- wurtzite AlN [P63mc], O on N's site next to Sc on Al's site, charge 0, spin 1/2, about C1 symmetry, nucleus: Al with 4 N at 1.87 to 1.90 Å, 5.31 Å from the atom with the most spin: DD-PBE0 on HSE06 geometries (remark: the isotropic part lacks core polarization) isotropic component of the aluminum-27 hyperfine interaction 28.1 MHz, axial part b of the aluminum-27 hyperfine interaction (A∥ = A_iso + 2b) 1.62 MHz
- reaction Ni(dmap)* → Ni* + dmap* on Al/Ni-terminated NiAl(110) precovered with 5.3 Al(CH3) per nm², 0.94 nm² cell, dmap: 1-dimethylamino-2-propoxide: harmonic transition-state theory on rev-vdW-DF2 (remark: this method missed its lab check on clean surfaces' barriers; the saddle has no imaginary mode on a rigid slab; a lower path may have been missed; DFT didn't follow the whole path) log10 of the forward rate constant in s⁻¹ at 200 °C 8.3, log10 of the forward rate constant in s⁻¹ at 300 °C 9.1, log10 of the forward rate constant in s⁻¹ at 400 °C 9.7
- the reaction SiHI2* → SiHI* + I* on Si/Ti-terminated C54-TiSi2(131) (axes a < b < c): rev-vdW-DF2 (remark: this method missed its lab check) reaction barrier measured from the adsorbed reactant 0.04 eV
- RuCl₄ on CH₃-precovered Ru(0001) (5.9 CH₃/nm²), surface cell area 1.02 nm²: rev-vdW-DF2 (remark: this method missed its lab check on clean surfaces) chemisorption or physisorption energy (negative if bound) -4.29 eV
- MgO [Fm-3m], Mn on Mg's site, charge +1, spin 2, about D4h symmetry, nucleus: O with 5 Mg at 2.08 to 2.10 Å and 1 Mn at 2.16 Å, 2.16 Å from the atom with the most spin, mean of 2 alike: DD-PBE0 on HSE06 geometries ¹⁷O Fermi contact term -13.3 MHz, ¹⁷O anisotropic hfi parameter (A∥ − a)/2 -2.52 MHz, CQ(¹⁷O) -0.57 MHz, atomic spin population (Voronoi partitioning) 0.077 electrons
- Si_db + O (site back-bonded to three Si) near the interface of a HfSiO₄ film on a Si(001) substrate, d = 0.6 Å into Si, interface 2: lower Si(001)/HfSiO₄: HSE06 (remark: one site in one model; the site was built around H, so may be tight; a lower structure may be missing; the passivant also bonds to other atoms; the defect moves or rebonds away from this site; its rebonding leaves an atom further out short of a bond; not checked against measurements) Eb(O) at constant q = +1 (vs. free O atom, Eb > 0 means bound) 4.79 eV
- Cu substituting for Ni at the coincidence interface of Si-terminated NiSi2(111) with Ti-terminated TiN(111), substituting for Ni 1.7 Å from the interface plane, one solute atom per 0.88 nm², matched at 7:12 surface cells, rotated by 10.9°, TiN strained by -2.8% and -2.8%: r2SCAN (remark: not checked against measurements; an idealized interface, with no sites tried inside the TiN) segregation energy relative to a substitutional site in bulk NiSi₂ (negative = favorable segregation) -0.42 eV
- carborundum (SiC) [P6₃mc, #186], recoil event initiated on the carbon sublattice, 4H phase, 192-atom simulation cell at 0 K, primary knock-on atom at one of the nonequivalent lattice sites with 4 silicon neighbours, launched roughly 3° from [0001] and 68° from head-on with a bonded atom, its line of flight missing the silicon atom 3.1 Å ahead by 0.2 Å: r2SCAN molecular dynamics (remark: not checked against measurements) E_stored (relaxed defects, E_PKA = 97.2 eV) 17.89 eV, E_stored (relaxed defects, E_PKA = 106 eV) 23.83 eV